DFT results

Crystal  Space group  Theory  Result
Li4CuWO6  C2  r²SCAN+U  heat of formation -2.1 eV/atom
Li4BaYb2As4  Immm  r²SCAN  magnetic moment per atom 0.0 μ_B/atom
TiPd5Al2  I4/mmm  r²SCAN  Bader partial charge averaged over Ti sites 1.56 e; Bader partial charge averaged over Pd sites -1.06 e; Bader partial charge averaged over Al sites 1.88 e
Li6Cr2O7  P-1  r²SCAN+U shifted to the HSE06 gap  direct optical absorption onset E_onset at 1 μm⁻¹ 2.78 eV; theoretical absorption edge offset above Eg 0.10 eV; direct optical absorption onset E_onset at 10 μm⁻¹ 2.89 eV; direct absorption coefficient at 589 nm 0.00 per μm; limiting efficiency of a 0.5-micrometre-thick solar cell based on the direct absorption spectrum 6.3 %
Rh2PtCu  I-4m2  r²SCAN  absorption cross section per unit volume of a small sphere in water from 400 to 700 nm 8.9 μm²/μm³; absorption cross section per unit volume of a small sphere in water from 700 to 1350 nm 1.9 μm²/μm³
UVC2  Pnma  r²SCAN  Bader partial charge averaged over U sites 1.90 e; Bader partial charge averaged over V sites 1.44 e; Bader partial charge averaged over C sites -1.67 e
CaFeO2I  C2/m  r²SCAN+U shifted to the HSE06 gap  theoretical absorption edge offset above Eg 0.82 eV; direct optical absorption onset E_onset at 10 μm⁻¹ 3.60 eV; direct absorption coefficient at 589 nm 0.00 per μm; limiting efficiency of a 0.5-micrometre-thick solar cell based on the direct absorption spectrum 4.7 %
ScCoNi2C  P4/mmm  r²SCAN  DOS at the Fermi level 0.38 per eV per atom
C12H14Cl2N2Sn  P21/c  r²SCAN + SOC  valence-band spin splitting 0.00 meV; k-linear spin-splitting coefficient of the valence band 0.00 eV Å; conduction-band spin splitting 0.00 meV; conduction-band spin-splitting constant α 0.00 eV Å
BaRhF5  C2/c  HSE  theoretical band gap 2.9 eV
TaMoC  P4/nmm  r²SCAN  average Bader volume per Ta atom 11.7 Å³; average Bader volume per Mo atom 15.8 Å³; average Bader volume per C atom 11.1 Å³
CrNiPt3  Cmcm  r²SCAN  worst-axis ρ0λ 24.7 ×10⁻¹⁶ Ω m²